First-principles data

Q: What does HSE06 give for L12 PtFe3 [Pm-3m]?
A: The magnetic moment is 2.46 Bohr magnetons per atom.
When it is measured, the saturation moment per atom is 2.2 μB (Cu3Au (L1_2) type, ordered, extrapolated to 0 K, magnetization).